First-principles data

| compound | space group | system | functional | remark | surface energy γ [J/m2] |
|---|---|---|---|---|---|
| Ba-Pd-Ga compound Ba$_{2}$PdGa$_{2}$ | C2/m, #12 | (001) facet, thickness t = 10.6 Å | PET-MAD-S 1.6 (machine-learned potential) | - | 0.57 |
| Eu$_{2}$CN$_{2}$Cl$_{2}$ | C2/m, #12 | (100) facet, thickness t = 9.4 Å | HSE06 | doubtful: it includes the strain energy of another functional's geometry | 0.72 |
| ordered Pt$_{3}$Ge$_{1.5}$Si$_{0.5}$ | Amm2, #38 | (010) facet, thickness t = 7.0 Å | r2SCAN+SOC | doubtful: it includes the strain energy of another functional's geometry | 1.20 |
| Ca$_{4}$N$_{2}$BrI | R-3m, #166 | (11-20) facet, thickness t = 5.6 Å | PET-MAD-S 1.6 (machine-learned potential) | - | 0.83 |
| cesium chromium telluride Cs$_{4}$CrTe$_{4}$ | I-42m, #121 | (110) facet, thickness t = 10.6 Å | r²SCAN | - | 0.21 |
| LiNbOsSn | F-43m | (110) surface, 11.1 Å film | r2SCAN+D3(BJ)-ATM+SOC | doubtful: it includes the strain energy of another functional's geometry | 2.31 |
| La-Ir-Pd compound La$_{2}$IrPd | Fm-3m, #225 | (110) facet, thickness t = 5.0 Å | SOGGA | doubtful: it includes the strain energy of another functional's geometry | 0.81 |
| Nb-Ru-Ni-Al compound NbRuNiAl | F-43m, #216 | (110) facet, thickness t = 4.3 Å | r²SCAN | - | 2.07 |
| Hf-Mn-Ag compound Hf$_{3}$Mn$_{2}$Ag | P4/mmm, #123 | (110) facet, thickness t = 8.8 Å | PET-OMat-S (machine-learned potential) | - | 1.79 |
| calcium rhodium cobalt phosphide CaRhCoP$_{2}$ | I-4m2, #119 | (100) facet, thickness t = 3.9 Å | r²SCAN | doubtful: it includes the strain energy of another functional's geometry | 1.38 |
| Ag-Zn-Ga compound AgZn$_{2}$Ga | R3m, #160 | (11-20) facet, thickness t = 4.4 Å | PET-MAD-S 1.6 (machine-learned potential) | - | 0.79 |
| Nb2CuCS2 | P3m1 | (11-20) surface, 10.0 Å film | r²SCAN | doubtful: it includes the strain energy of another functional's geometry | 1.43 |